Calculated properties

r²SCAN gives ZnIr2Mg2 (Immm) (remark: metallic, and in good metals electrons carry most of the heat) a Pugh's ratio B/G of 2.84, a speed of longitudinal sound waves of 4.31 km/s, a transverse elastic wave velocity v_t of 2.11 km/s, a Debye sound velocity v_D of 2.37 km/s, a Debye temp. of 275 K and a minimal lattice thermal conductivity (k_min) of 0.72 W/m-K.
r²SCAN predicts that BeZnSe2 (Pmn2_1) has an energy separation between the two highest valence bands of 0.18 eV.
r²SCAN gives NiRuPt6 (C2/m) a Ni local moment of 1.07 μ_B and a Ru local moment of 1.61 μ_B.
r2SCAN+U predicts that Ba3CaMo2O9 (C2) has a m_e* along b of 0.75 m_e and an electron effective mass along a direction 18° from [101] of 5.4 m_e.
r2SCAN+U gives TaTi2Ba3O9 (P-3m1) a 5d-projected local density of states at the Fermi level per eV per barium atom of 0.015, a 3d-projected local density of states at the Fermi level per eV per titanium atom of 0.85, a 5d-projected local density of states at the Fermi level per eV per tantalum atom of 0.15 and a 2p-projected local density of states at the Fermi level per eV per oxygen atom of 0.021.
r²SCAN predicts that SnNi12Mn3 (P4/mmm) has a closest Ni–Ni contact distance of 2.49 Å, a nearest-neighbour bond length d(Mn–Ni) of 2.50 Å and a nearest-neighbour bond length d(Ni–Sn) of 2.55 Å.
r²SCAN gives RuBiO4 (P2_1/c) a size of the Ru NMR quadrupolar coupling C_Q of 44.3 MHz and a maximum ruthenium nuclear quadrupole resonance (NQR) frequency of 12.1 MHz.
r²SCAN predicts that HoCu4In (F-43m) has a formation energy of -0.33 eV atom⁻¹.
r²SCAN gives PbCs2F5 (Immm) a number of electrons in occupied 5p states per Cs atom of 5.9, a mean energy of the filled cesium 5p states measured from the Fermi level of -7.18 eV, a number of electrons in occupied 6s states per Pb atom of 1.4, a mean energy of the filled lead 6s states measured from the Fermi level of -6.07 eV, a number of electrons in occupied 6p states per Pb atom of 0.7 and a mean energy of the filled lead 6p states measured from the Fermi level of -4.77 eV.
r²SCAN gives La3IrIn2 (Cmmm) a color coordinate L* of 80, a CIELAB a* of 2, a CIE b* of 4 and a CIE 1976 a,b chroma of 5.
r²SCAN predicts that AlGaTi (I4_1/amd) has a stiffness matrix element C11 of 210 GPa, a stiffness matrix element C12 of 71.2 GPa, a stiffness matrix element C13 of 68.0 GPa, a stiffness matrix element C33 of 219 GPa, a stiffness matrix element C44 of 88.4 GPa and a stiffness matrix element C66 of 97.6 GPa.
r²SCAN gives ordered VW2.5Mo0.5 (Pbam) a nearest-neighbour bond length d(V–Mo) of 2.70 Å, a nearest-neighbour bond length d(V–W) of 2.70 Å, a nearest-neighbour bond length d(W–Mo) of 2.70 Å and a closest W–W contact distance of 2.70 Å.
r²SCAN gives NiPdCuGa (I-4m2) a nearest-neighbour bond length d(Ni–Cu) of 2.57 Å, a nearest-neighbour bond length d(Ni–Ga) of 2.57 Å and a nearest-neighbour bond length d(Pd–Cu) of 2.57 Å.
r²SCAN gives AuZrB (Cmcm) a ⟨V_Bader⟩(Zr) of 12.6 Å^3, a ⟨V_Bader⟩(Au) of 20.1 Å^3 and a ⟨V_Bader⟩(B) of 10.6 Å^3.
r²SCAN gives Ga2Rh3Sc2 (C2/m) a N(E_F) of 0.38 per eV per atom.
r2SCAN+rVV10 gives Ca5P2 (C2/c) a formation energy of -0.89 eV atom⁻¹.
r2SCAN+U gives ZrFe2Sr3O9 (P-3m1) a N(E_F) of 0.056 per eV per atom.
r2SCAN+U predicts that FeMn7Ca3Sr5O24 (Cm) has a nearest-neighbour bond length d(Mn–O) of 1.86 Å, a nearest-neighbour bond length d(Fe–O) of 1.88 Å, a nearest-neighbour bond length d(Ca–O) of 2.39 Å and a nearest-neighbour bond length d(Sr–O) of 2.48 Å.
r2SCAN+rVV10 gives Bi3AgPd4Ba2 (P-4m2) a real part ε_1 of the complex permittivity for 633 nm light of -2.2 and an ε_2 at 633 nm of 12.
r²SCAN gives La2In3Ge2 (C2/m) a modulus of elasticity in shear of 37.4 GPa, a Young's modulus E of 93.2 GPa, a negative ratio of transverse to axial strain of 0.25, a mass density of 7.10 g/cm3, a bulk modulus of elasticity of 61.1 GPa and a universal elastic anisotropy index of 0.34.
r²SCAN gives the Mössbauer signal from 193Ir nuclei in Ga3Ir4Co (I4/mmm) an Ir Mössbauer isomer shift with respect to iridium metal of -1.05 mm/s.
r²SCAN gives beta-SnF2 (P2_12_12_1) a rate of change of the band gap with pressure of -4.9 meV/GPa, a calculated volumetric deformation potential of the energy gap of 0.06 eV, a calculated dE_g^dir/d ln V of 0.02 eV and a bulk modulus of elasticity of 11.5 GPa. In experiments on SnF2 (monoclinic, C2/c), the bulk modulus is 17.19 GPa (single crystal, 293 K, adiabatic, Hill average of single-crystal constants, ultrasonic pulse).
r²SCAN predicts that Sn2Pd6P (P-62m) has a ⟨V_Bader⟩(Pd) of 16.6 Å^3, a ⟨V_Bader⟩(Sn) of 16.3 Å^3 and a ⟨V_Bader⟩(P) of 12.6 Å^3.
HSE gives Fe3YBa4O12 (P-1) a calculated band gap of 1.78 eV.
r²SCAN predicts that VCoNiS4 (Imma) has a number of electrons in occupied 3p states per S atom of 4.6 and a mean energy of the filled sulfur 3p states measured from the Fermi level of -4.09 eV.
r2SCAN+U shifted to the HSE06 gap predicts that Fe2SnP3O12 (R-3c) has an index of refraction at 589 nm for light polarized perpendicular to the c-axis of 2.04 and an index of refraction for c-polarized light (589 nm) of 1.72.
r2SCAN+rVV10 gives LaSbAs2 (Cm) a bulk modulus of 62 GPa.
r²SCAN predicts that Sc6BBi2 (Fm-3m) has a number of electrons in occupied 6p states per Bi atom of 3.9 and a mean energy of the filled bismuth 6p states measured from the Fermi level of -3.50 eV.
r²SCAN predicts that PtPd2Sb (F-43m) has a bare conduction-electron plasma energy E_p of 7.15 eV, a lowest plasmon excitation energy of 17.22 eV, a Q_LSP (−ε′/ε″) at 633 nm of 0.73, a solar absorptivity of the opaque material of 34 %, a T_vis of a 10 nm film of 45 % and an interband ε_2 averaged over 800–2500 nm of 15.
r²SCAN predicts that Nb3Sr2TlO10 (P4/mmm) has a V_zz(Tl) of 4.31 ×10²¹ V/m², an asymmetry parameter η of the Tl EFG tensor of 0.00, a V_zz(Sr) of 1.84 ×10²¹ V/m², an asymmetry parameter η of the Sr EFG tensor of 0.00, a size of the Sr NMR quadrupolar coupling C_Q of 13.6 MHz and a maximum strontium nuclear quadrupole resonance (NQR) frequency of 2.27 MHz.
r²SCAN gives the Mössbauer signal from 99Ru nuclei in RhRuMgGe (F-43m) a Ru Mössbauer isomer shift with respect to ruthenium metal of -0.65 mm/s and a signed quadrupole coupling constant (QCC) of Ru of 0.00 mm/s.
r2SCAN+U predicts that Fe3Ca2O8 (P-1) has a formation energy of -1.98 eV atom⁻¹.